DFT results

BaCl6V (space group #148) (spin-parallel state) was studied in r²SCAN, where its highest spin moment of any atom equals 1.026 Bohr magnetons.
Measurements on unstrained SZn (phase not stated) find a hole mass of 0.58 m_e (300 K, zincblende and wurtzite not distinguished). Within r²SCAN, 4H-SZn (+1.8% shear deformation between [0001] and [1-100]) is found to have a harmonic average of the effective mass of holes over crystal directions of 0.441 m_e, an elastic strain energy of 0.616 meV per atom and a stress in shear of 0.561 GPa.